Computed values

Formula  System  Theory  Si-site substitutional solution enthalpy of In [eV]  E_sol(In_Si) at the solubility limit [eV]  ΔV per In-for-Si substitution [Å^3]
B20 CoSi  dilute limit of In doping  r2SCAN  1.86  1.87  9.9